Simulation summary

Mo (Im-3m), under uniaxial tension along [110], all other stress components relaxed | DFT (r2SCAN) (remark: past the first instability in r2SCAN) | true stress at 22.5% tensile strain: 41.3 GPa | true stress at 25% tensile strain: 42.7 GPa | true stress at 27.5% tensile strain: 43.5 GPa | true stress at 30% tensile strain: 43.9 GPa | true stress at 32.5% tensile strain: 43.8 GPa | true stress at 35% tensile strain: 43.4 GPa
amorphous form of InGaZnO4, O atom (bonded to 2 In and 1 Zn; 2.76 Å from the defect) at an O vacancy (charge 0; the missing O was bonded to 1 In, 1 Ga and 2 Zn; nearest metals Zn at 1.5 Å, Ga at 2.0 Å, Zn at 2.3 Å, In at 2.9 Å and Ga at 3.3 Å) | DFT (r2SCAN) (remark: not checked against measurements; a learned potential made the glass; with the core hole its sign may differ) | O 1s binding energy shift without final-state effects, relative to the O average in the defect-free film: -0.83 eV | initial-state O 1s core-level binding energy shift relative to the same atom in the defect-free structure: 0.23 eV